* m-HfO2, Y replacing Hf next to H in an interstitial position, charge 0, atom: Hf with 7 O at 2.08 to 2.18 Å and 1 H at 2.34 Å, 2.3 Å from the defect: HSE06 ΔSCF on r2SCAN geometries (remark: such values missed their lab check, which had only other elements; the frozen core may make Hf's shifts 10 to 20% too large) Hf 4f core-level binding energy shift from the defect-free crystal 0.20 eV